First-principles data

Crystal, Symmetry, Theory, Distance between the nearest osmium and oxygen atoms [Å], Distance between the nearest zinc and oxygen atoms [Å], Distance between the nearest barium and oxygen atoms [Å]
Ba2ZnOsO6, Fm-3m, r²SCAN, 1.93, 2.11, 2.86